DFT results

transition-state theory on r²SCAN+rVV10 gives the reaction Si-H* + TiI4 → Si-I* + TiHI3 on H/Si(100)-(2×1) at one H per dimer atom (at a gas pressure of 10 Pa, in a 1.18 nm² simulation cell) (remark: this method missed its lab check on sticking probabilities) a log10 of the site-normalised net rate (s⁻¹) at 150 °C, parallel reactions not considered of -9.2, a log10 of the site-normalised net rate (s⁻¹) at 250 °C, parallel reactions not considered of -7.7, a log10 of the site-normalised net rate (s⁻¹) at 350 °C, parallel reactions not considered of -6.6 and a log10 of the site-normalised net rate (s⁻¹) at 450 °C, parallel reactions not considered of -5.9.

transition-state theory on optB88-vdW//r²SCAN+rVV10 gives the reaction MoCl5 → MoCl4* + Cl* at a full inhibitor layer of acetic acid (bound by AcOH → C2H3O2* + ½ H2; 7.4 per nm²) on pristine W(110) (at a gas pressure of 10 Pa, in a 1.48 nm² simulation cell) (remark: not checked against measurements; each molecule is taken to wait as the bound ion; from a constrained structure, not a true saddle; the adsorbed precursor is ionized, so this holds only at about one per cell; the final products' energy is unknown; the inhibitors move aside, over an unknown barrier; with estimated vibrations) a log10 of the site-normalised net rate (s⁻¹) at 250 °C, parallel reactions not considered of -29.8, a log10 of the site-normalised net rate (s⁻¹) at 400 °C, parallel reactions not considered of -21.9 and a log10 of the site-normalised net rate (s⁻¹) at 550 °C, parallel reactions not considered of -18.2.

transition-state theory on r²SCAN+rVV10 gives the reaction [Cl]* + Ru(EtCp)2 → EtCp* + [Cl]Ru(EtCp) (Ru(EtCp)2 = bis(ethylcyclopentadienyl)ruthenium) at a full inhibitor layer of dichlorodimethylsilane (bound by SiMe2Cl2 → SiC2H6Cl* + Cl*; 1.7 per nm²) on bare TiN(100) (1.78 nm² cell, gas at 10 Pa) (remark: not checked against measurements; no saddle was found; the products lie above the transition state; with estimated vibrations) a log10 of the site-normalised net rate (s⁻¹) at 150 °C, parallel reactions not considered of -34.7, a log10 of the site-normalised net rate (s⁻¹) at 250 °C, parallel reactions not considered of -27.6 and a log10 of the site-normalised net rate (s⁻¹) at 350 °C, parallel reactions not considered of -22.7.

transition-state theory on optB88-vdW//r²SCAN+rVV10 gives the reaction MoCl5 → MoCl4* + Cl* at a full inhibitor layer of methanethiol (bound by MeSH + OH* → CH3S* + H2O; 4.5 per nm²) on OH-terminated amorphous Al2O3 (7.2 OH nm⁻²) (at a gas pressure of 10 Pa, in a 1.11 nm² simulation cell) (remark: not checked against measurements; from a constrained structure, not a true saddle; in the adsorbed product the ligand only bridges to the surface; one patch of a glass that a learned potential made; the product can fall back, so it assumes a further step that takes 1 s; the slab has a lower form; with estimated vibrations) a log10 of the site-normalised net rate (s⁻¹) at 250 °C, parallel reactions not considered of -19.1, a log10 of the site-normalised net rate (s⁻¹) at 400 °C, parallel reactions not considered of -17.9 and a log10 of the site-normalised net rate (s⁻¹) at 550 °C, parallel reactions not considered of -17.1.